gas-phase dissociative ionization e⁻ + InMe(vinyl) → In(vinyl)⁺ + CH3 + 2 e⁻ | B2GP-PLYP-D3(BJ)//ωB97X-D3(BJ) (remark: not checked against measurements) | thermochemical threshold energy at 0 K: 8.44 eV
bare Au(111), ordered monolayer of the alkyne C20H38 (R-C≡CH → RCC* + ½ H2, R = octadecyl) | optB88-vdW on rev-vdW-DF2 geometries (remark: not checked against measurements; without the herringbone reconstruction; a small difference, which magnifies errors) | reaction energy per added molecule (on going from 3.92 to 4.58 per nm², negative if favourable): -2.0 eV | reaction energy per added molecule (on going from 4.58 to 5.49 per nm², negative if favourable): -1.7 eV
gaseous SiF2, name: silicon difluoride | PBE0-D3(BJ)//ωB97X-D3(BJ) (remark: not checked against measurements) | vertical electron affinity: 0.32 eV | anion vertical detachment energy: 0.62 eV
an N dangling bond (backed by two Si) near the interface of Si3N4 on the polar faces of GaN, 2.4 Å into the amorphous Si3N4 from interface 2, the N face, (000-1), of GaN against Si3N4, total charge +1, reaction: N-H + H on an anion → bare N + H2 | r2SCAN + transition-state theory with a kT/h prefactor (remark: one path at one site in one model; a lower spin state wasn't relaxed; not checked against measurements) | log10 of the zero-point-corrected forward rate per second (at 125 °C): -30.6 | log10 of the zero-point-corrected forward rate per second (at 400 °C): -12.6 | log10 of the zero-point-corrected reverse rate per second (at 125 °C): -7.4 | log10 of the zero-point-corrected reverse rate per second (at 400 °C): 1.1
H2* → 2 H* on Rh(111) | r2SCAN+rVV10//rev-vdW-DF2 (remark: not checked against measurements; the slab's lower magnetic state isn't used) | reaction energy (each species adsorbed separately): -0.62 eV
diamond cubic Si, Pt_Si defect, spin state with total moment 1 μB for defect charge +1 and 0 μB for defect charge 0 | r2SCAN (remark: the spin is unsure; other motions may carry the capture; the carrier changes its orbital on the way; such barriers missed their lab check, and real ones can be far lower) | Marcus capture barrier (electron capture at charge +1): 0.37 eV
wurtzite GaN, H_i–Al_Ga complex, ground-state structure at each charge state q | HSE06 (remark: not checked against measurements) | transition level above the valence band top at a hydrostatic volume change of -1.5% (+1/-1): 2.741 eV | transition level above the valence band top at a hydrostatic volume change of +1.5% (+1/-1): 2.801 eV | transition level above the valence band top at -2% biaxial strain in the (001) plane (+1/-1): 2.642 eV | transition level above the valence band top at +2% biaxial strain in the (001) plane (+1/-1): 2.741 eV | transition level above the valence band top at -1% strain under uniaxial stress along [100] in the most favourable orientation (+1/-1): 2.713 eV | transition level above the valence band top at +1% strain under uniaxial stress along [100] in the most favourable orientation (+1/-1): 2.751 eV
TaN (space group Fm-3m), under uniaxial tension along [100], all other stress components relaxed | RPBE (remark: the same calculation in r2SCAN missed its lab check; in r2SCAN the structure is unstable, or nearly so, even before it's strained; earlier instabilities weren't tested) | ideal tensile strength (first peak of the true stress): 22.5 GPa
amorphous InGaZnO4 of low density (4.75 g/cm³), In atom (bonded to 5 O at 2.08 to 2.25 Å), defect-free, quenched sample 7 | LAK on r2SCAN geometries (remark: such values missed their lab check, which had only other elements; a learned potential made the glass) | quadrupole coupling C_Q of ¹¹⁵In: 214 MHz
amorphous Al2O3 with 7.2 F atoms/nm², surface F atom (bonded to Al; accepting an H bond from O; 0.4 Å above the adsorbate-free surface's top heavy atom) beside intact adsorbed H2O, θ = 0.90 nm⁻² | r2SCAN on r2SCAN+rVV10 geometries (remark: one small patch, and a learned potential made the glass; the surface is metastable, as it has a lower form; a bond of the surface opens) | Bader charge of F (ground state): -0.85 e | Bader charge of F (with the core hole, counting its charge): 0.00 e
bare W(110) surface, reaction Mo(CO)6 → Mo(CO)5* + CO* at a full inhibitor layer of 1,3-dimethylimidazol-2-ylidene (bound by IMe → C5H7N2* + ½ H2; 3.4 per nm²), A = 1.48 nm² per cell | rev-vdW-DF2//r2SCAN+rVV10 (remark: not checked against measurements; other bonds change too; the top may be a constrained point on the way into the layer) | transition-state energy (relative to the separated reactants): -0.40 eV | shift of the transition-state energy by the inhibitor (inhibited less uninhibited surface, each at its best site): 4.44 eV
an isolated pair of neutral N and Zn atoms, lowest electronic state found, classical scattering by the repulsive part of the potential, by centre-of-mass energy | scalar-relativistic ωB97M-V (remark: not checked against measurements) | momentum-transfer cross section (at 100 eV): 2.14 Å² | momentum-transfer cross section (at 300 eV): 1.19 Å² | momentum-transfer cross section (at 1000 eV): 0.580 Å² | momentum-transfer cross section (at 3000 eV): 0.250 Å²